r2SCAN+rVV10 predicts that LiAgO (C2/c) (at 2.5 GPa) has a theoretical lowest direct bandgap of 1.354 eV. GW (G0W0 from LDA) gives rutile SnO2 (P42/mnm) a theoretical lowest direct bandgap of 2.258 eV. In experiments on it, the band gap is 3.54 eV. rev-vdW-DF2 predicts that WHfS2Te2 (P-6m2) (+0.5% biaxial strain in the (0001) plane) has an electronic density of states near the Fermi level (within about 0.2 eV) of 0.471 states/eV per atom. DFT-PBEsol predicts that RuCo₃Si₈ (R3̄m) (at 8 GPa) has a theoretical band gap of 0.00 eV. DFT (LDA) gives Pd₃Bi₂Se₂ (C2/m) (+1% (100) biaxial strain) a volume per atom of 21.2 A^3/atom. DFT (LDA) gives Pb₂CGe (P6̄m2) a heat of formation of 1.62 eV/atom. rSCAN predicts that LaYAl₂O₆ (I4̄2m) has an average electron effective mass of 0.64 m_e. DFT-PBEsol gives Cu₂NiPbS₄ (I4̄) (-1.6% strain applied along the [001] axis) an electronic density of states near the Fermi level (within about 0.2 eV) of 0.646 states/eV per atom. DFT-PBE predicts that Mg₃GaAs (Pm3̄m) has a VRH Poisson's ratio of 0.327, a longitudinal acoustic velocity (polycrystalline average) of 4.260 km s⁻¹, a polycrystalline transverse sound velocity of 2.162 km s⁻¹ and an elastic Debye temperature θ_D of 244.4 K. DFT-PBEsol gives Ge₂Sb₂Te₅ (Cm) (+1% (001) biaxial strain) an a of 13.47 Å, a b-axis length of 6.040 Å, a c of 9.470 Å, a density of 6.266 g/cc, a mean nearest-neighbor separation of 2.850 Å and a shortest bond length from Ge to its first coordination sphere of 2.754 Å. In the lab, unstrained Ge2Sb2Te5 (trigonal, P-3m1) shows a density of 6.441 g/cm³ (X-ray density). DFT-PBEsol gives Zn3PBi (Pmm2) (+2.4% biaxial strain in the (001) plane) an a of 3.990 Å, a b-axis length of 4.298 Å, a c of 6.384 Å, a density of 6.615 g/cc, a mean nearest-neighbor separation of 2.523 Å and a shortest bond length from P to its first coordination sphere of 2.426 Å. HSE06@PBE gives cubic AlF₃ (+1% (001) biaxial strain) a theoretical band gap of 9.92 eV. When unstrained AlF3 (R-3c) is measured, the band gap is 11.0 eV (approximate value). DFT-PBEsol gives Fe₂CoPd₂Ni₃ (C2/m) an electronic density of states near the Fermi level (within about 0.2 eV) of 0.740 states/eV per atom, a spin polarization near the Fermi level of -62.51 % and a largest local magnetic moment (spin contribution) of 2.942 Bohr magnetons. DFT-PBE predicts that InYAl₂N₄ (Pmm2) has an average electron effective mass of 0.14 m_e. MACE-MPA-0 (machine-learned potential) predicts that CoRuCu (I4mm) has a shear modulus (VRH average) of 85.79 GPa, a Hill Young's modulus E_H of 222.8 GPa, an elastic constant C11 of 299.7 GPa, an elastic constant C12 of 112.3 GPa, an elastic constant C13 of 146.6 GPa and an elastic constant C33 of 248.5 GPa. DFT (LDA) gives CaPd₂P₂ (I4/mmm) an electronic density of states near the Fermi level (within about 0.2 eV) of 0.354 states/eV per atom. Tersoff (force field) predicts that zinc blende SiGe (-0.5% (001) biaxial strain) has a lowest ω_opt(Γ) (< 0 if imaginary) of 447.1 1/cm. rev-vdW-DF2 gives a 2D sheet of GeSe an ionization potential of 4.67 eV. DFT-PBE predicts that Sn2GeSi (Pmm2) (+0.5% uniaxial strain along [001]) has a volume per atom of 28.9 A^3/atom. rVV10 predicts that ZrWS₄ (P2/m) has a mean W-site bond distance (CN = 6) of 2.473 Å. PET-OMat-S (machine-learned potential) gives NdLaCrGa₆ (F4̄3m) a bulk elastic modulus of 68 GPa. DFT (r2SCAN) gives MgTl₂FeF₆ (Cmmm) a net spin moment of 0.40 μ_B/atom. HSE06@PBE predicts that AlGaF₆ (R3̄) (+2.25% (0001) biaxial strain) has a theoretical lowest direct bandgap of 7.910 eV. DFT (LDA) predicts that CoNiGeSi (Pmn2₁) has an electronic density of states near the Fermi level (within about 0.2 eV) of 0.353 states/eV per atom.